We ran PBE+D3(BJ) on 1T-SnSe2 (P-3m1) and found that its shear modulus (Hill average) is 19.64 GPa, its Young's modulus (Hill average) is 49.47 GPa, its elastic constant C11 is 102.8 GPa, its elastic constant C12 is 28.24 GPa and its elastic constant C13 is 17.76 GPa.

When Li6ZnCl8 (Fm-3m, No. 225) is calculated with SevenNet-0 (machine-learned potential), the shear modulus (Hill average) is 17.81 GPa, the Young's modulus (Hill average) is 45.22 GPa, the elastic constant C11 is 51.04 GPa, the elastic constant C12 is 23.57 GPa, the elastic constant C44 is 21.19 GPa and the Poisson's ratio (Hill average) is 0.270.

When TiCo4Ni3Si4 (Pm, No. 6) is calculated with PET-OMat-S (machine-learned potential), the shear modulus (Hill average) is 62.86 GPa and the Young's modulus (Hill average) is 170.2 GPa.

We ran SevenNet-0 (machine-learned potential) on Pb2SnTiO6 (P4mm) and found that its shear modulus (Hill average) is 30.25 GPa, its Young's modulus (Hill average) is 77.92 GPa and its energy relative to the P4/mmm structure is -30.94 meV/atom.

We ran MACE-MPA-0 (machine-learned potential) on AlAsO4 (I-4, No. 82) and found that its shear modulus (Hill average) is 17.60 GPa, its Young's modulus (Hill average) is 41.56 GPa, its elastic constant C11 is 57.25 GPa, its elastic constant C12 is -13.10 GPa, its elastic constant C13 is 15.98 GPa and its elastic constant C33 is 47.90 GPa.

We ran SevenNet-l3i5+D3(BJ) (machine-learned potential) on ordered AlP0.8As0.2 (R3m, No. 160) and found that its shear modulus (Hill average) is 39.37 GPa, its Young's modulus (Hill average) is 103.3 GPa, its elastic constant C11 is 156.5 GPa, its elastic constant C12 is 66.72 GPa, its elastic constant C13 is 53.61 GPa and its elastic constant C33 is 163.9 GPa.

We ran DFT (LDA) on Te-I and found that its shear modulus (Hill average) is 24.59 GPa, its Young's modulus (Hill average) is 61.08 GPa and its Poisson's ratio (Hill average) is 0.242. As measured, it has a shear modulus of 16 GPa (trigonal), a Young's modulus of 40 GPa (hexagonal) and a Poisson's ratio of 0.33 (hexagonal).

We ran PET-OMat-S+D3(BJ) (machine-learned potential) on ordered MgS0.6Se0.2Te0.2 (Imm2, No. 44) and found that its shear modulus (Hill average) is 15.20 GPa, its Young's modulus (Hill average) is 41.54 GPa, its Poisson's ratio (Hill average) is 0.366, its longitudinal speed of sound in a polycrystal is 5.036 km/s, its transverse speed of sound in a polycrystal is 2.315 km/s and its elastic Debye temperature is 266.2 K.

When ferroelectric LiTaO3 (R3c, No. 161) is calculated with vdW-DF, the shear modulus (Hill average) is 74.85 GPa, the Young's modulus (Hill average) is 185.1 GPa, the elastic constant C11 is 215.0 GPa, the elastic constant C12 is 54.89 GPa, the elastic constant C13 is 69.47 GPa and the elastic constant C33 is 237.2 GPa. In the lab, it shows a shear modulus of 92.02 GPa (trigonal, 298 K, Hill average of single-crystal elastic constants), a Young's modulus of 200 GPa (approximate value), a C11 of 233 GPa (298 K), a C12 of 47 GPa (trigonal, single crystal, constant electric field), a C13 of 80 GPa (trigonal, single crystal, constant electric field) and a C33 of 271 GPa (single crystal, 298 K, constant electric field).

When ordered Ta0.5Nb0.5Mo (Imm2, No. 44) is calculated with PET-OMat-S (machine-learned potential), the shear modulus (Hill average) is 71.50 GPa, the Young's modulus (Hill average) is 193.3 GPa, the Poisson's ratio (Hill average) is 0.352, the longitudinal speed of sound in a polycrystal is 5.235 km/s, the transverse speed of sound in a polycrystal is 2.501 km/s and the elastic Debye temperature is 326.2 K.

When LiPb2ReO6 (Fm-3m) is calculated with SevenNet-l3i5 (machine-learned potential), the shear modulus (Hill average) is 23.81 GPa, the Young's modulus (Hill average) is 64.84 GPa, the elastic constant C11 is 94.42 GPa, the elastic constant C12 is 69.77 GPa and the elastic constant C44 is 36.94 GPa.

We ran GFN1-xTB (tight binding) on ordered GaP0.8As0.2 (I-4m2, No. 119) and found that its shear modulus (Hill average) is 37.44 GPa, its Young's modulus (Hill average) is 94.60 GPa, its elastic constant C11 is 123.0 GPa, its elastic constant C12 is 28.04 GPa, its elastic constant C13 is 49.00 GPa and its elastic constant C33 is 101.6 GPa.